{"compound": "Pt6Si5", "space_group": "#11", "system": "face: (0 0 1)", "method": "RPBE", "remark": "on (001)", "RPBE potential of zero charge U_PZC [V]": 0.22, "double-layer capacitance (RPBE) [μF/cm²]": 15.4}
{"compound": "NaSn2S3", "space_group": "#71", "system": "face: (1 0 3)", "method": "RPBE", "remark": "on (103)", "RPBE potential of zero charge U_PZC [V]": -0.63, "double-layer capacitance (RPBE) [μF/cm²]": 11.9}
{"compound": "PtTl", "space_group": "#194", "system": "face: (0 0 1)", "method": "RPBE", "remark": "on (0001)", "RPBE potential of zero charge U_PZC [V]": -0.72, "double-layer capacitance (RPBE) [μF/cm²]": 15.3}
{"compound": "Chevrel-phase Mo3S4", "method": "RPBE", "remark": "on (10−11)", "RPBE potential of zero charge U_PZC [V]": 0.13, "double-layer capacitance (RPBE) [μF/cm²]": 14.0}
{"compound": "tetragonal iron hemiboride", "system": "face: (2 1 1)", "method": "RPBE", "remark": "on (211)", "RPBE potential of zero charge U_PZC [V]": -0.22, "double-layer capacitance (RPBE) [μF/cm²]": 19.7}
{"compound": "CuGeAsSe", "space_group": "R3m", "system": "face: (0 1 2)", "method": "RPBE", "remark": "on (01−12)", "RPBE potential of zero charge U_PZC [V]": 0.30, "double-layer capacitance (RPBE) [μF/cm²]": 14.2}
{"compound": "CoNi3Ge4", "space_group": "#11", "system": "face: (2 1 0)", "method": "RPBE", "remark": "on (210)", "RPBE potential of zero charge U_PZC [V]": 0.00, "double-layer capacitance (RPBE) [μF/cm²]": 16.1}
{"compound": "In5Sn6", "space_group": "C2/m", "system": "face: (0 1 0)", "method": "RPBE", "remark": "on (010)", "RPBE potential of zero charge U_PZC [V]": -1.03, "double-layer capacitance (RPBE) [μF/cm²]": 21.0}